HSE06 run on magnesium yttrium hafnium oxide (MgY2HfO6) [#146], point defect P_O (site 1 of 2), 1 in every 24 substituted finished: computed maximum bandgap in the neighbourhood of the Fermi energy = 2.544 eV, computed gap between the highest occupied and lowest unoccupied levels = 1.966 eV, net spin magnetization integrated over the cell = 1 Bohr magnetons, maximum local spin moment = 0.409 Bohr magnetons
HSE06 run on cadmium mercury zinc telluride (Cd2HgZnTe4) [#160], point defect Li_Hg, 1 in every 4 substituted finished: computed maximum bandgap in the neighbourhood of the Fermi energy = 1.288 eV, computed gap between the highest occupied and lowest unoccupied levels = 0.000 eV
HSE06 run on ZnCd3S2Te2 [#6], neutral point defect V_Cd (site 1 of 3), cell size N_atoms = 32 finished: computed maximum bandgap in the neighbourhood of the Fermi energy = 1.608 eV, computed gap between the highest occupied and lowest unoccupied levels = 0.000 eV
HSE06 run on CsK2YI6 [R3], neutral Cs-on-K antisite (site 2 of 2), 30-atom cell finished: computed maximum bandgap in the neighbourhood of the Fermi energy = 4.657 eV, computed gap between the highest occupied and lowest unoccupied levels = 4.657 eV